With r2SCAN+rVV10, we obtain for the reaction Br* + H* → HBr(g) (recombinative desorption) at the two atoms of one dimer (Ge-Br and Ge-H) on Si(001)-(2×1) with all other surface sites capped by H (2.36 nm² cell) (remark: not checked against measurements) a reaction energy (to the separated products) of 2.40 eV, a reaction energy (to the adsorbed products, before desorption) of 2.01 eV and a desorption energy of the gaseous product of 0.39 eV.
With optB88-vdW//rev-vdW-DF2, we obtain for Cl elimination from adsorbed cyclo[C(CH$_2$CH$_3$)(SiCl)CHCHCHCH] to adsorbed cyclo[C(CH$_2$CH$_3$)(Si)CHCHCHCH] plus adsorbed Cl on the Si-terminated NiSi$_2$(111) surface (remark: not checked against measurements) a reaction energy (each species adsorbed separately) of -0.10 eV.
Calculations on SiHOC(CF$_3$)(CHC(CF$_3$)(O))* → hfac* + SiH* on Rh(111) (hfac: hexafluoroacetylacetonate) with rev-vdW-DF2 (remark: not checked against measurements) yield a reaction energy (each species adsorbed separately) of 0.27 eV.
With optB88-vdW//rev-vdW-DF2, we obtain for the splitting of SiF$_2$CH$_3$* into CH$_3$* and SiF$_2$* on the Mo$_5$Si$_3$(110) surface with silicon as the outermost layer (remark: not checked against measurements) a reaction energy (each species adsorbed separately) of 0.03 eV.
Calculations on the reaction Al(N(CH3)2)(acac)* → Al(N(CH3)2)* + acac* on Al-terminated RuAl(100) (acac: acetylacetonate) with r2SCAN+rVV10//rev-vdW-DF2 (remark: this method puts whole depositions too far uphill) yield a reaction energy (each species adsorbed separately) of 2.00 eV.
With ωB97M-V//r2SCAN+rVV10, we obtain for the reaction O-H* + O-Sn(NMe2)3* → (O)2Sn(NMe2)2* + HNMe2 (later ligand exchange; following O-H* + Sn(NMe2)4 → O-Sn(NMe2)3* + HNMe2; the grafted Sn is bonded to one O and one OH of the surface) on hydroxylated β-Ga2O3(010), with 5.8 terminal OH and 5.8 bridging OH per nm² (1.37 nm² cell) (remark: not checked against measurements; the initial surface has a lower form) a reaction energy (to the separated products) of 1.04 eV, a reaction energy (to the separated products, at the best site found) of 0.04 eV and a reaction energy (to the adsorbed products, before desorption) of -0.67 eV.
Calculations on SiH$_2$N(CH$_3$)$_2$* → SiHN(CH$_3$)$_2$* + H* on the Si/Ti-terminated C54-TiSi$_2$(131) surface (lattice parameters a < b < c) with rev-vdW-DF2 (remark: not checked against measurements) yield a reaction energy (each species adsorbed separately) of -0.04 eV.
With rev-vdW-DF2, we obtain for the dissociation of adsorbed CCCH$_2$CH(O)O into adsorbed CCCH$_2$CHO and O on W(110) (remark: not checked against measurements) a reaction energy (each species adsorbed separately) of -0.81 eV.
Calculations on the reaction O-H* + O-Hf(C5H5)(NMe2)2* → (O)2Hf(C5H5)(NMe2)* + HNMe2 (later ligand exchange; following O-H* + HfCp(NMe2)3 → O-Hf(C5H5)(NMe2)2* + HNMe2; the grafted Hf is bonded to one O and one OH of the surface) on a-HfO$_2$ with 6.7 OH/nm² (1.19 nm² cell) with RPBE//r2SCAN+rVV10 (remark: not checked against measurements; one patch of a glass that a learned potential made) yield a reaction energy (to the separated products) of -0.93 eV and a reaction energy (to the adsorbed products, before desorption) of -0.14 eV.
Calculations on the reaction Sc(Me-amd)3* + H* → Sc(Me-amd)2* + HMe-amd* on Al/Sc-terminated Al3Sc(111) (HMe-amd: N,N'-dimethylacetamidine, Me-amd: N,N'-dimethylacetamidinate) with optB88-vdW//rev-vdW-DF2 (remark: this method puts whole depositions too far uphill) yield a reaction energy (each species adsorbed separately) of 0.32 eV.
Calculations on bond scission in CH$_2$C* yielding CHC* + H* on Si-terminated TiSi(210) (axes chosen so that b < c < a) with RPBE//rev-vdW-DF2 (remark: not checked against measurements) yield a reaction energy (each species adsorbed separately) of 0.53 eV.
Calculations on the reaction CH3OH* + I* → CH3O* + HI* on Mo(321) with RPBE//rev-vdW-DF2 (remark: not checked against measurements) yield a reaction energy (each species adsorbed separately) of 0.76 eV.
With rev-vdW-DF2//r2SCAN+rVV10, we obtain for the reaction Ru(EtCp)* + H2 → RuH* + EtCpH on AlN(0001), with NH2 on three in four of the top Al atoms and NH3 on the rest, carrying the product of N-H* + Ru(EtCp)2 → N-Ru(EtCp)* + EtCpH (1.00 nm² cell) (remark: not checked against measurements; a structure isn't fully relaxed; the polar slab has an unscreened field; the precursor's own reaction is doubtful; the reference surface relaxed to a lower form) a reaction energy (from the separated reactants to the separated products) of 3.49 eV and a desorption energy of the gaseous product of 2.46 eV.
With optB88-vdW//rev-vdW-DF2, we obtain for the dissociation of adsorbed Al(CH$_2$CHCH$_2$)Cl$_2$ into adsorbed Al(CH$_2$CHCH$_2$)Cl and Cl on the Al/Ir-terminated IrAl(110) surface (remark: this method puts whole depositions too far uphill) a reaction energy (each species adsorbed separately) of 0.11 eV.
With optB88-vdW//rev-vdW-DF2, we obtain for loss of one Cl atom from adsorbed SiClF$_3$ to the surface, forming SiF$_3$* and Cl*, on Si-terminated NbSi$_2$(10$\bar{1}$2) (remark: not checked against measurements) a reaction energy (each species adsorbed separately) of -0.87 eV.
Calculations on the reaction Si-C + NH3 → Si-NH2 + H-C of one molecule with one Si-C bond in a-SiC:H (42 at.% H, Si$_{40}$C$_{44}$H$_{60}$) (at one 1.92 Å bond picked for a low transition state, with the attacked Si bonded to 1 H and 3 C, and the leaving C to 4 Si at angles of 82°, 110° and 130° to the bond) with PBE0-D3(BJ) on r2SCAN+rVV10 geometries (remark: the same calculation in r2SCAN+rVV10 missed its lab check on reaction energies; the glass is a bond-switching model; the molecule falls apart with no barrier) yield a reaction energy (from the free gas and the empty glass, negative if favourable) of -0.61 eV.
With RPBE//rev-vdW-DF2, we obtain for scission of SiF$_3$I* into SiF$_2$I* and F* on the (011) face of PtSi terminated by Si (axes b < a < c) (remark: not checked against measurements) a reaction energy (each species adsorbed separately) of -1.18 eV.
Calculations on the reaction MoH* → Mo* + H* on Si-terminated Mo3Si(110) with r2SCAN+rVV10//rev-vdW-DF2 (remark: this method puts whole depositions too far uphill) yield a reaction energy (each species adsorbed separately) of 0.33 eV.
Calculations on the reaction O-H* + O-SiH2Cl* → (O)2SiH2* + HCl (later ligand exchange; following O-H* + SiH2Cl2 → O-SiH2Cl* + HCl; the grafted Si is bonded to one O of the surface) on Si(100)-2×1 covered by OH and H (one each per dimer), same-side OH arrangement along the dimer row (1.18 nm² cell) with HSE06-D3(BJ)//r2SCAN+rVV10 (remark: not checked against measurements) yield a reaction energy (to the separated products) of 0.62 eV, a reaction energy (to the adsorbed products, before desorption) of 0.32 eV and a desorption energy of the gaseous product of 0.30 eV.
Calculations on the dissociation AlH$_2$(Me-amd)* → AlH$_2$* + Me-amd* on the Al/Co-terminated CoAl(110) surface (Me-amd: N,N'-dimethylacetamidinate) with optB88-vdW//rev-vdW-DF2 (remark: this method puts whole depositions too far uphill) yield a reaction energy (each species adsorbed separately) of 0.79 eV.
Calculations on the reaction CH3* → CH2* + H* on Si-terminated MnP-type RhSi(011) (axes b < a < c) with rev-vdW-DF2 (remark: not checked against measurements) yield a reaction energy (each species adsorbed separately) of 0.80 eV.
Calculations on the reaction RuO4 → RuO3* + O* at a full inhibitor layer of 1,3-dimethylimidazol-2-ylidene (bound by IMe → C5H7N2* + ½ H2; 3.8 per nm²), less one molecule per cell, on clean Ru(0001) surface (1.57 nm² cell) with rev-vdW-DF2//r2SCAN+rVV10 (remark: not checked against measurements; a structure isn't fully relaxed; its electronic state is in doubt; other bonds change too) yield a reaction energy (from the separated reactants to the adsorbed products) of -5.02 eV.
Calculations on the reaction O-H* + IiPr → O* and (IiPr·H)* (IiPr = 1,3-diisopropylimidazol-2-ylidene) on SiOCH, modeled as methylated amorphous SiO$_2$ with 2.8 Si-CH$_3$ and 1.4 OH per nm² (1.45 nm² cell) with rev-vdW-DF2//r2SCAN+rVV10 (remark: not checked against measurements; one patch of a glass that a learned potential made; the slab may have a lower form) yield a reaction energy (from the separated reactants to the adsorbed products) of -1.55 eV.
With optB88-vdW//rev-vdW-DF2, we obtain for the dissociation of adsorbed CH$_2$NH into adsorbed CH$_2$N and H on Pt(111) (remark: not checked against measurements) a reaction energy (each species adsorbed separately) of 0.23 eV.